Formula & System & Theory & Remark & C_Q(¹⁷O) [MHz] \\
\hline
InGaZnO$_4$ in the amorphous state & O atom (bonded to 1 In and 3 Zn; 2.56 Å from the defect) at interstitial H (charge -1; as H on metal; nearest metals Zn at 1.8 Å, Ga at 1.8 Å, In at 2.1 Å, In at 2.7 Å and Zn at 3.1 Å) & HSE06 on r2SCAN geometries & such values missed their lab check; a learned potential made the glass; usually not the lowest form at this charge; the sign means little, as η is near 1 & 2.22 \\